compound; symmetry; case; functional; remark; result
Sr4BiSbO; Cmcm; -; PBEsol+D3(BJ); -; mean electron mass 0.20 electron masses
calcium bismuth oxide (CaBi2O4); C2/m; (001)-oriented surface, film 12.2 angstroms in thickness; hybrid DFT (HSE06); -; ionization potential 6.27 eV
Rh-Al compound Rh3Al4; R-3m; -; DFT (r2SCAN); -; "lattice constant a 4.187 Å; lattice constant c 20.21 Å; density 6.766 g/cm³; mean distance to the nearest neighbour 2.515 Å; shortest distance between two atoms 2.498 Å"
Ti-Co-Ni-Al compound TiCoNi2Al2; Cmmm; (010)-oriented surface, film 6.2 angstroms in thickness; DFT (PBEsol); -; density of states within about 0.2 eV of the Fermi level 0.625 states/eV per atom
zinc metasilicate ilmenite; -; Bi_Zn, 1 in every 8 substituted; DFT (LDA); -; "theoretical widest gap near the Fermi level 2.905 eV; theoretical gap between filled and empty levels 0.000 eV"
Cd2MgZn5Te8; Cm; -; PET-OMat-S (machine-learned potential); -; "shear modulus (Hill average) 17.79 GPa; Young's modulus (Hill average) 46.31 GPa; highest zone-centre vibration of the computed cell 246.1 cm⁻¹; energy of mixing from CdZn3Te4 and CdMg3Te4 in the Pmm2 structure 3.188 meV/atom; Poisson's ratio (Hill average) 0.302; longitudinal speed of sound in a polycrystal 3.465 km/s"
BiSO; I4/mmm; neutral O vacancy, 30-atom cell; DFT (r2SCAN); -; "theoretical widest gap near the Fermi level 0.618 eV; theoretical gap between filled and empty levels 0.618 eV"
Rh2AsSb; P21/c; Bi substituting for As, 12.5% Bi; hybrid DFT (HSE06); -; density of states within about 0.4 eV of the Fermi level 0.314 states/eV per atom
Sc8BiSb3S4; Fmm2; -; r2SCAN+SOC; doubtful: it includes the strain energy of another functional's geometry; energy of mixing from Sc2SbS and Sc2BiS in the Pmmn structure 1.238 meV/atom
hafnium niobium nitride (HfNbN2); Pbcm; (100)-oriented surface, film 12.2 angstroms in thickness; DFT (r2SCAN); -; "mean distance to the nearest neighbour 2.175 Å; distance between the film's outermost nuclei 10.60 Å; shortest distance between two atoms 2.059 Å"
Nb-Ru compound Nb4Ru; C2/m; -; MACE-MPA-0 (machine-learned potential); -; bulk modulus 227 GPa
WMoSeTe3; Pmn2_1; 2D sheet, 2 ML; hybrid DFT (HSE06); -; theoretical smallest direct gap 1.259 eV
tin germanide (SnGe7); Pm; neutral v_Ge (site 9 of 14), 32-atom simulation cell; GFN1-xTB (tight binding); doubtful: a label or description may not fit the structure that was computed; density of states within about 0.4 eV of the Fermi level 0.244 states/eV per atom
Mg-Nb-Pt compound MgNbPt2; P4/mmm; -; hybrid DFT (HSE06); doubtful: it includes the strain energy of another functional's geometry; energy of formation -0.87 eV per atom
tantalum boride (Ta3B4); Immm; Pb_Ta (7-fold site), 1 in every 15 substituted; BEEF-vdW; doubtful: it includes the strain energy of another functional's geometry; substitution energy 7.26 eV
V-Mo compound V2Mo13; P-1; (001)-oriented surface, film 12.7 angstroms in thickness; r2SCAN+SOC; doubtful: it includes the strain energy of another functional's geometry; surface energy 3.46 J/m²
scandium germanide (Sc5Ge3); P6_3/mcm; Ru_Ge, 1 in every 12 substituted; DFT (PBEsol); -; substitution energy 1.67 eV
cesium rubidium lanthanum fluoride (CsRb2LaF6); C2/m; (010)-oriented surface, film 14.0 angstroms in thickness; hybrid DFT (HSE06); -; theoretical smallest direct gap 6.912 eV
Ga3B2P5; R3m; neutral v_B (site 2 of 2), 30-atom host supercell, chemical potentials taken from the elemental phases; DFT (PBEsol); -; defect formation energy 1.49 eV
Ir-Pt compound Ir3Pt; I4/mmm; (100)-oriented surface, film 3.8 angstroms in thickness; DFT (r2SCAN); -; surface energy 2.77 J/m²
barium strontium titanium selenide (BaSrTiSe4); P2_1/m; neutral v_Ti, 28-atom simulation cell; PBE0; -; "theoretical widest gap near the Fermi level 2.986 eV; theoretical gap between filled and empty levels 2.986 eV"
Hf-Ni-Zn compound Hf3Ni2Zn9; Immm; -; vdW-DF; -; theoretical band gap 0.00 eV
fcc cobalt; -; Cd_Co, 1 in every 27 substituted; DFT (LDA); doubtful: it includes the strain energy of another functional's geometry; substitution energy 1.28 eV
Sc2Co6B; Fm-3m; neutral Co-on-Sc antisite, 36-atom cell, from the pure elements; DFT (r2SCAN); doubtful: the cells may be in different spin or electronic states, so their differences needn't come from the stated change; defect formation energy -1.21 eV
WMoSSe3; Pmm2; neutral S_Se (site 2 of 3), 48-atom host supercell, chemical potentials taken from the elemental phases; rVV10; -; defect formation energy -0.58 eV
Ni2SeTe2; P-1; (010)-oriented surface, film 10.6 angstroms in thickness; DFT (PBEsol); -; density of states within about 0.2 eV of the Fermi level 0.679 states/eV per atom
Pt-Co-Ni-Al compound Pt2CoNi4Al7; Pm; -; SevenNet-l3i5 (machine-learned potential); doubtful: it relaxed to a cell whose proportions differ from the given one's by over 8%; bulk modulus 161 GPa
strontium bismuth oxide (SrBi2O6); P-31m; vanadium substituting for Bi, 1 in every 6 substituted; DFT (r2SCAN); -; substitution energy -4.98 eV
zirconium niobium telluride (ZrNb2Te6); C2/m; 2D sheet, 2 ML; rVV10; -; work function 4.98 eV
silver thioarsenate; Pmn2_1; Cu_As, 1 in every 4 substituted; hybrid DFT (HSE06); -; "theoretical widest gap near the Fermi level 0.915 eV; theoretical gap between filled and empty levels 0.000 eV"
TeSe2; R-3m; sheet, 5 layers; HISS; -; theoretical smallest direct gap 0.940 eV
C15 NbCr2; Fd-3m; Sn_Nb, 1 in every 8 substituted; PBEsol+DMFT; -; "largest lasting moment of a d shell in the paramagnet 0.242 μB; largest instantaneous moment of a d shell 2.014 μB"